Simulation summary

r2SCAN meta-GGA run on low-density amorphous InGaZnO4 (5.24 g/cm³), O atom (bonded to 1 In, 1 Ga and 1 Zn at 1.80 to 2.10 Å), defect-free, melt-quenched sample 2 (remark: such values missed their lab check; a learned potential made the glass) finished: ¹⁷O C_Q = 4.80 MHz, quadrupolar asymmetry parameter η_Q = 0.87